Simulation summary

The (1 1 0) face of galena (PbS) (slab thickness = 6.4 Å) was studied in HSE, where its workfunction equals 4.42 eV. In experiments on PbS (Fm-3m), the work function is 4.8 eV.
Within GGA-PBEsol, Ti3GaO6 [#146] is found to have a formation energy of -2.67 eV/atom.
ScIn2Ga3Al6P12 [#1] was studied in r²SCAN (remark: doubtful: it includes the strain energy of another functional's geometry), where its formation energy equals -0.62 eV/atom.
A neutral Pt vacancy in SrPtGe3 [I4mm] (25-atom cell, from the pure elements) was studied in GGA-PBEsol, where its E_form equals 2.55 eV.
The (1 1 0) face of BeZnO2 [#122] (slab thickness = 9.1 Å) was studied in HSE06@PBE, where its ionisation energy equals 7.77 eV.
Within GGA-PBEsol, MgCdZn2O4 [Pm] is found to have a ΔH_mix relative to CdZnO2 (P3m1) and MgZnO2 (P3m1) of -1.968 meV atom⁻¹.
Within PBEsol+D3, the point defect V_Cd^{0} in defect chalcopyrite CdGa2Se4 (supercell of 35 atoms) (remark: doubtful: the moment doesn't fit the electron count, so bands are partly filled on this k-mesh) is found to have a net magnetic moment of the simulation cell (spin only) of 1.239 μ_B and a maximum atom-resolved spin moment of 0.227 μ_B.
The point defect V_Sb^{0} in AlBNSb [#160] (supercell of 28 atoms) was studied in GGA-PBEsol, where its DOS within ~0.4 eV of E_F equals 0.111 states/eV per atom.